Simulation summary

zinc-blende GaAs [F-43m], interstitial Rh, net spin 2 μB at charge +1 and 1 μB at charge 0
functional: r²SCAN
remark: such barriers missed their lab check, and real ones can be far lower
Marcus barrier for electron capture in charge state +1: 0.06 eV
Marcus barrier for hole capture in charge state 0: 0.25 eV

alpha-Ge, P-P pair (P<sub>Ge</sub>–P<sub>Ge</sub>), net spin 1 μB at charge +1 and 0 μB at charge 0
functional: HSE
remark: the pair isn't bound at some charges; such barriers missed their lab check, and real ones can be far lower
Marcus barrier for electron capture in charge state +1: 0.10 eV
classical barrier to hole trapping by the defect in charge state 0, from configuration-coordinate curves: 0.06 eV
Marcus barrier for hole capture in charge state 0: 0.04 eV

monoclinic Ga<sub>2</sub>O<sub>3</sub>, vacancy-C pair (V<sub>O</sub>–C<sub>O</sub>), on the O site with 3 Ga neighbours at a mean 1.91 Å and the O site with 4 Ga neighbours at a mean 2.01 Å, net spin 0 μB at charge 0 and 1 μB at charge -1
functional: r²SCAN
remark: one charge is never the lowest (negative U); one vibration describes it poorly; the host also self-traps holes; from an extrapolated curve; such barriers missed their lab check, and real ones can be far lower
Marcus barrier for hole capture in charge state -1: 0.05 eV

diamond cubic Si [Fd-3m], S on Si's site next to S on Si's site, net spin 1 μB at charge +1 and 0 μB at charge 0
functional: DD-r2SCAN
remark: depends on the cell's size; such barriers missed their lab check, and real ones can be far lower
Marcus barrier for electron capture in charge state +1: 0.42 eV

baddeleyite (ZrO<sub>2</sub>), Ag at the Zr position (Ag<sub>Zr</sub>), net spin 1 μB at charge -2 and 0 μB at charge -3
functional: r²SCAN
remark: the host also self-traps holes; such barriers missed their lab check, and real ones can be far lower
Marcus barrier for hole capture in charge state -3: 0.36 eV

alpha-Al<sub>2</sub>O<sub>3</sub>, H-F pair (H<sub>i</sub>–F<sub>O</sub>), net spin 0 μB at charge +2 and 1 μB at charge +1, in a metastable form at charge +2
functional: HSE
remark: one charge is never the lowest (negative U); the pair isn't bound at some charges; other motions may carry the capture; one vibration describes it poorly; from an extrapolated curve; such barriers missed their lab check, and real ones can be far lower
Marcus barrier for hole capture in charge state +1: 0.09 eV

4H-SiC [P6<sub>3</sub>mc], Cl-As pair (Cl<sub>C</sub>–As<sub>Si</sub>), on the hexagonal site of Si and the quasi-cubic site of C, net spin 1 μB at charge +3 and 0 μB at charge +2
functional: HISS
remark: the pair isn't bound at some charges; other motions may carry the capture; such barriers missed their lab check, and real ones can be far lower
Marcus barrier for electron capture in charge state +3: 1.58 eV

monoclinic HfO<sub>2</sub> [P2<sub>1</sub>/c], H-vacancy pair (H<sub>i</sub>–V<sub>O</sub>), on the O site with 3 Hf neighbours at a mean 2.08 Å, net spin 1 μB at charge +2 and 0 μB at charge +1, in a metastable form at charge +2
functional: DD-r2SCAN
remark: one charge is never the lowest (negative U); the pair isn't bound at some charges; the carrier changes its orbital on the way; the host also self-traps holes; such barriers missed their lab check, and real ones can be far lower
Marcus barrier for hole capture in charge state +1: 0.06 eV